DFT results

Within PET-OMat-S (machine-learned potential), TaVMoC2 (No. 160) is found to have a minimum optical phonon frequency ω_min at the Γ point (imaginary modes negative) of 100.3 cm-1.

Within PET-MAD-S 1.6 (machine-learned potential), InB4N5 (No. 160) is found to have an elastic tensor component C11 of 638.3 GPa, an elastic tensor component C12 of 128.4 GPa, an elastic tensor component C13 of 112.7 GPa, an elastic tensor component C33 of 502.5 GPa and an elastic tensor component C44 of -10.61 GPa.